Simulation summary

monoclinic Mg4ZnSeTe4 in Cm, monoclinic, (001) in-plane biaxial strain of +2.25%, no out-of-plane cell relaxation | HSE06 | calculated lowest direct band-gap energy E_dir: 2.695 eV | strain energy E_s: 8.694 meV/atom | mean biaxial stress (tension positive): 1.895 GPa
cubic Lu2Pb2O7 in Fd-3m, cubic, at 4 GPa | AM05 | calculated lowest direct band-gap energy E_dir: 1.049 eV
orthorhombic Ba2SO in Pmma, orthorhombic | HSE06 | calculated lowest direct band-gap energy E_dir: 2.323 eV
tetragonal ordered Sn0.75Si0.25O2 in I-42m, tetragonal, lattice parameters set to Zr3SiO8 values | DD-RSH-CAM | calculated lowest direct band-gap energy E_dir: 4.183 eV